r²SCAN+rVV10 gives initially bare β-Si3N4(10-10), after adsorbing 4.5 HBr per nm² (1.32 nm² cell) (remark: a rebuilt layer, which a real surface needn't reach) a mean Bader charge (added Br bonded to 1 Si) of -0.72 e and a mean Br-Si bond length (added Br bonded to 1 Si) of 2.255 Å.

r²SCAN+rVV10 gives the clean (10-10) surface of GaN following HBr adsorption to a coverage of 3.0 molecules/nm² (0.99 nm² cell) a mean Bader charge (added H bonded to 1 N) of 0.40 e and a mean H-N bond length (added H bonded to 1 N) of 1.023 Å.